Calculated properties

1. wet-etch step in which aqueous OH⁻ breaks the Si-Ge bond of the SiGe cluster model Si(SiH$_{3}$)$_{2}$(OH)-GeH$_{3}$, 3 further explicit waters, etchant at 1 mol/L, direct path with no adduct: ωB97M-V/SMD//B3LYP-D4 (remark: this method missed its lab check; the change with temperature is unreliable; ωB97M-V's barriers for Ge and SiGe are far above those from measured etch rates) Gibbs energy barrier at 80 °C (largest rise from the reactants or any minimum reached first) 57.7 kJ/mol, log10 of the Eyring rate per bond in s⁻¹ (80 °C, 1 mol/L of etchant) 4.3
2. the aqueous cleavage of the Si-N bond of SiF3-NHSiH3 (a cluster model of silicon nitride) by F⁻, no further explicit waters, etchant at 1 mol/L, associative path: ωB97M-V/SMD//B3LYP-D4 (remark: this method missed its lab check; the change with temperature is unreliable; rough, as its top isn't a saddle; with so few waters the separated reactants lie too high, so the etchant seems too reactive; ωB97M-V's Si-N barriers are far below those from measured etch rates) Gibbs energy barrier at 80 °C (largest rise from the reactants or any minimum reached first) 219.1 kJ/mol, log10 of the Eyring rate per bond in s⁻¹ (80 °C, 1 mol/L of etchant) -19.5